Task: estimate the r²SCAN result for TaAgNi2 (I4/mmm).
Answer: atomic volume 13.6 A^3/atom

Q: What does rVV10 give for trigonal As2Se3 (P-3m1) (biaxially strained by +0.8% in the (0001) plane) (remark: without LO-TO splitting)?
A: The highest phonon wavenumber at q = 0 (without LO–TO splitting) is 231 cm^-1.

Task: estimate the PET-OMat-S+D3(BJ) (machine-learned potential) result for rhombohedral In3Ga2Al2As7 (R3m) (remark: without LO-TO splitting).
Answer: highest phonon wavenumber at q = 0 (without LO–TO splitting) 366 cm^-1

Q: What does HSE06 give for Hf3Pt3Ge2C (I-4m2)?
A: The ΔHf is -0.57 eV per atom.

Q: What does HSE06 give for hexagonal Co3Zn (P-6m2) (remark: without LO-TO splitting)?
A: The highest phonon wavenumber at q = 0 (without LO–TO splitting) is 273 cm^-1.

Task: estimate the r²SCAN result for trigonal TlCdInI6 (P312).
Answer: mh* (harmonic average over directions) 0.722 m_0 and ω_max(Γ) of the simulation cell 138.2 cm^-1

Q: What does HSE06 give for tetragonal Mn2RhGe (P4/mmm)?
A: The ΔHf is -0.37 eV per atom.

Q: What does mTASK give for orthorhombic MnAlF5 (Immm) (biaxially strained by +1.6% in the (100) plane)?
A: The calculated band-gap energy is 6.73 eV.